Calculated properties

Compound; Symmetry; Case; Functional; CBM depth below vacuum [eV]
BaBi2S4; Cmcm; (001) surface, ending in S over Bi, from the bulk band edges; r2SCAN+rVV10; 4.58
Cs4B9S9; P-1; (100) surface, ending in Cs3S over S, from the bulk band edges; HSE06; 0.93
orthorhombic SrZrO₃; Pnma; (001)-oriented surface, 2 O termination above O, from the bulk band edges; HSE06; 1.66
monoclinic La₂O₂(O₂); C2/m; (111̄)-oriented surface, O termination above O and La, from the bulk band edges; r2SCAN; 1.36
monoclinic Na₂TeO₃; P2₁/c; (001)-oriented surface, O (out of NaO₂) termination above Te (out of TeO), O (out of TeO), NaO (out of NaO₂), Na, Na, NaO₂, TeO, TeO, NaO₂ and Na, from the bulk band edges; HSE06; 1.70
triclinic CaB₂O(OH)₆·2H₂O; P1̄; (011)-oriented surface, H termination above H, from the bulk band edges; HSE06; 0.06
rhombohedral CaMoF₆; R3̄; (0001)-oriented surface, 3 F termination above Mo, from the bulk band edges; HSE06; 5.68
rhombohedral Co₂Sn₃Te₃; R3̄; (011̄2)-oriented surface, a half layer of Sn termination above 2 Te, from the bulk band edges; HSE06; 3.88
MnZr(BO3)2; R-3; (0001) surface, ending in half a plane of Mn over BO3, from the bulk band edges; HSE06; 0.92
BeP2; C2/c; (11-1) surface, ending in Be3P3 over BeP5, from the bulk band edges; r2SCAN; 4.03
rhombohedral Ba₃ZnO₄; R3̄c; (0001)-oriented surface, a half layer of O termination above Ba₃ZnO₃, from the bulk band edges; HSE06; 0.14
monoclinic YAgW₂O₈; C2/m; (111̄)-oriented surface, a half layer of O termination above a half layer of O and Ag, from the bulk band edges; r2SCAN; 4.41
orthorhombic CrCoSi; Pnma; (001)-oriented surface, Cr termination above Si, from the bulk band edges; r2SCAN; 3.95
Ba3As4; Fdd2; (010) surface, ending in BaAs over BaAs2, from the bulk band edges; r2SCAN+rVV10; 2.63
trigonal SrAs₂O₆; P3̄1m; (112̄0)-oriented surface, 2 O termination above O, from the bulk band edges; HSE06; 3.28
monoclinic CaFeF₅; P2₁/c; (104̄)-oriented surface, a half layer of F termination above a half layer of CaFeF, a half layer of F and 2 F, from the bulk band edges; r2SCAN+U; 4.36